Calculated properties

According to PET-OMat-S (machine-learned potential), ordered Zr0.5Ti0.5Si2 (F222, No. 22) (+1.6% biaxial strain parallel to (010), zero out-of-plane strain) has an elastic strain energy of 8.675 meV/atom and a mean in-plane normal stress in the tension-positive convention of 5.350 GPa.
According to PET-OMAD-S (machine-learned potential), Co3NiSi8 (Pm-3m, No. 221) (-1.5% biaxial strain parallel to (110)) has an elastic strain energy of 6.034 meV/atom and a mean in-plane normal stress in the tension-positive convention of -5.242 GPa.
According to DFT-PBE, Sr2TiSnO6 (I4/m, No. 87) (+3% [001] uniaxial strain, lateral dimensions fixed) has an elastic strain energy of 8.979 meV/atom and a uniaxial stress (tension positive) of 7.359 GPa.
At the DFT-PBEsol level, ordered InGa0.5Al0.5O3 (P-6m2, No. 187) (+1% biaxial strain parallel to (0001)) shows an elastic strain energy of 2.104 meV/atom and a mean in-plane normal stress in the tension-positive convention of 3.016 GPa.
According to DFT (r2SCAN), fluorite-type NiSi2 (+3% biaxial strain parallel to (111)) (remark: doubtful) has an elastic strain energy of 21.58 meV/atom.
According to MACE-MPA-0 (machine-learned potential), a two-dimensional crystal of ordered W0.5Mo0.5S2 (uniaxial ε = -1.5% along the shortest lattice translation) has an elastic strain energy of 3.164 meV/atom and an in-plane uniaxial stress (+ tensile, − compressive) of -2.320 N/m.
According to MACE-MPA-0 (machine-learned potential), Fe2Pt3PdNi2 (Pmm2) (-1.6% uniaxial strain along [001]) has an elastic strain energy of 1.811 meV/atom and a uniaxial stress (tension positive) of -2.569 GPa.
At the DFT-PBE level, SnSi5 (P3m1, No. 156) (-0.5% biaxial strain parallel to (0001)) shows an elastic strain energy of 0.619 meV/atom and a mean in-plane normal stress in the tension-positive convention of -0.880 GPa.
According to DFT (r2SCAN), perovskite RbMnF3 (Pm-3m) (+2.4% biaxial strain in the (001) plane) (remark: doubtful) has an elastic strain energy of 6.171 meV/atom.
According to rigid-ion Morse (force field), clinopyroxene CaCoSi2O6 (+1% uniaxial strain parallel to [010]) has an elastic strain energy of 0.447 meV/atom and a uniaxial stress (tension positive) of 1.263 GPa.
At the CHGNet 0.3.0 (machine-learned potential) level, Ba2NF (P-3m1) (+1.5% biaxial strain in the (0001) plane) shows an elastic strain energy of 2.479 meV/atom and a mean in-plane normal stress in the tension-positive convention of 0.963 GPa.
According to GFN1-xTB (tight binding), In4GaAlN6 (Cm, No. 8) (-2% uniaxial strain parallel to [001]) has an elastic strain energy of 1.413 meV/atom and a uniaxial stress (tension positive) of -1.437 GPa.
According to DFT (LDA), AlBN2 (R3m, No. 160) (+1% biaxial strain parallel to (0001), zero out-of-plane strain) has an elastic strain energy of 3.028 meV/atom and a mean in-plane normal stress in the tension-positive convention of 6.082 GPa.
According to PET-OMat-S (machine-learned potential), Ta5VC6 (P-3m1, No. 164) (+3% uniaxial strain parallel to [11-20]) has an elastic strain energy of 12.15 meV/atom and a uniaxial stress (tension positive) of 11.79 GPa.
At the PET-OMat-S (machine-learned potential) level, ordered Cd0.6Hg0.4S0.4Te0.6 (Cm, No. 8) (+3% biaxial strain parallel to (001)) shows an elastic strain energy of 7.103 meV/atom and a mean in-plane normal stress in the tension-positive convention of 1.153 GPa.
According to PET-OMAD-S (machine-learned potential), wurtzite Si0.5Ge0.5 (P63mc, No. 186) (+2.4% biaxial strain parallel to (11-20)) has an elastic strain energy of 12.73 meV/atom and a mean in-plane normal stress in the tension-positive convention of 3.866 GPa.